Computed values

Y/Nb co-substituted Pca2₁ HfO2 (Y on 12.5% of cation sites, Nb on 12.5% of cation sites), zero stress, single Hf24Y4Nb4O64 SQS cell, homogeneous polarization switching with polar and spacer layers interchanged by r2SCAN+rVV10 (remark: not checked against measurements; another path to the same state is lower) -> switching barrier Eb 70.5 meV per formula unit
wurtzite-type AlN with lanthanum on 25% of the cation sites, filling adjoining basal planes sequentially, lowest unconstrained ferroelectric switching pathway identified for 48 f.u., Al36La12N48 supercell, zero external stress by HSE06 on r2SCAN+rVV10 geometries (remark: not checked against measurements; the path passes a structure below both polar states) -> switching barrier Eb 79.0 meV per formula unit
wurtzite AlN with compensating vacancies on 2.08% of the cation sites and compensating vacancies on 2.08% of the N sites, stress-free, Al47N47 cell, uniform polarization reversal through the layered hexagonal structure by r2SCAN (remark: not checked against measurements) -> switching barrier Eb 181.5 meV per formula unit, energy of the switched state referenced to the as-built state, dopants staying on the same sites -0.1 meV per formula unit
polar orthorhombic Hf0.5Zr0.5O2 (space group 29) with a cation-site Te fraction of 6.25%, zero external stress, single Hf15Zr15Te2O64 SQS cell, concerted ferroelectric switching via tetragonal geometry by r2SCAN (remark: not checked against measurements) -> switching barrier Eb 76.0 meV per formula unit, energy of the switched state referenced to the as-built state, dopants staying on the same sites 3.3 meV per formula unit, half the switched polarization along c 48.0 μC/cm²